Computed values

Formula, Symmetry, System, Functional, Remark, Surface energy [J/m²]
epsilon-Cu₃Sn, Pmmn, "(100)-oriented surface, 6.4-Å-thick slab", PET-OMat-S (machine-learned potential), -, 1.0
Ti₂CN, R3̄m, "(101̄0)-oriented surface, 4.3-Å-thick slab", DFT-PBEsol, -, 3.6
AgAl₅, C2/m, "(100)-oriented surface, 14.1-Å-thick slab", DFT-r2SCAN, doubtful: it includes the strain energy of another functional's geometry, 1.0
α-cesium chloride, Pm3̄m, "(110)-oriented surface, 5.8-Å-thick slab", DFT-PBEsol, -, 0.2
fcc barium metal, -, "(111)-oriented surface, 10.7-Å-thick slab", DFT (LDA), -, 0.4
Ni₂CuSn, Ama2, "(100)-oriented surface, 4.2-Å-thick slab", PET-OMat-S (machine-learned potential), -, 1.2
RuIr₅, C2/m, "(010)-oriented surface, 8.1-Å-thick slab", PET-OMat-S (machine-learned potential), -, 2.9
ordered Ta₀.₅Nb₀.₅As₀.₅P₀.₅, Imm2, "(010)-oriented surface, 6.8-Å-thick slab", DFT-PBE, -, 2.4